Simulation summary

amorphous form of InGaZnO4, O atom (bonded to 1 Ga and 2 Zn; 2.50 Å from the defect) at an O vacancy holding two H (charge 0; as two H on metals; the missing O was bonded to 3 In and 1 Zn; nearest metals In at 1.8 Å, Zn at 2.0 Å, In at 2.2 Å, In at 2.6 Å and Ga at 3.5 Å) / r²SCAN (remark: such values missed their lab check; a learned potential made the glass; includes a lasting rearrangement of the glass) / quadrupole coupling C_Q of ¹⁷O 4.30 MHz / field-gradient asymmetry η 0.52
hafnium dioxide (HfO2) (space group Pca21, orthorhombic), defect pair of a substitutional nitrogen impurity at the oxygen site and a substitutional strontium impurity at the hafnium site, charge 0, at a 3-fold site of O, C1 symmetry, local vibrational mode: the only one, mainly a stretch of O-N / r²SCAN (remark: its lab check passed, but had no case like this) / isotope shift of the harmonic wavenumber (¹⁵N in place of ¹⁴N at the defect's N) -17.9 cm-1 / isotope shift of the harmonic wavenumber (¹⁸O in place of ¹⁶O at an O 1.40 Å from the defect's N) -25.5 cm-1